r²SCAN predicts that B1 C1 Mo2 [No. 63] has a density of 8.63 g/cm³, a decomposition energy ΔEd (compound minus competing phases) of 63 meV per atom, an atomization energy per atom of 6.55 eV/atom and a density of states at the Fermi energy of 0.36 per eV per atom. Measurements on B1 C1 Mo2 (Cmcm) find a density of 8.74 g/cm³ (from unit cell).